First-principles data

amorphous InGaZnO4 of low density (4.75 g/cm³), O atom (bonded to 1 In and 2 Ga at 1.86 to 2.28 Å), defect-free, quenched sample 2 by r²SCAN with semicore states (remark: such values missed their lab check; a learned potential made the glass) -> oxygen-17 quadrupolar coupling C_Q 6.35 MHz